Calculated properties

When the Sr4CuO2(O2)3 (111) surface in Cc is calculated with r2SCAN+U+rVV10, the specific surface energy is 0.79 J/m^2. We ran r2SCAN on the Zn2PtO4 (001) surface in P4_122 and found that its specific surface energy is 1.51 J/m^2. When the (013) surface of TiPt2 in Immm is calculated with r2SCAN, the specific surface energy is 1.98 J/m^2. We ran r2SCAN on the (021) surface of Tb4Zr2N5 in C2/m and found that its specific surface energy is 1.69 J/m^2. We ran r2SCAN on the Hf2TaSi2 (211) surface in P4/mbm and found that its specific surface energy is 2.33 J/m^2. When the (10-2) surface of TiGe2F8 in Pc is calculated with r2SCAN+rVV10, the specific surface energy is 0.16 J/m^2. When the (20-1) surface of Ag2CrGe8Te11 in P1 is calculated with r2SCAN, the specific surface energy is 0.25 J/m^2. We ran r2SCAN on the W4B3 (112) surface in C2/m and found that its specific surface energy is 2.82 J/m^2. We ran r2SCAN on the Al2BN3 (100) surface in Cmc2_1 and found that its specific surface energy is 1.73 J/m^2. When the Sc2WRe3 (10-12) surface in P6_3/mmc is calculated with r2SCAN, the specific surface energy is 2.83 J/m^2. When the ZnAl2SiN4 (210) surface in Pc is calculated with r2SCAN, the specific surface energy is 2.25 J/m^2. When the pyrochlore Nd2Zr2O7 (111) surface is calculated with r2SCAN (remark: may be polar), the specific surface energy is 1.58 J/m^2.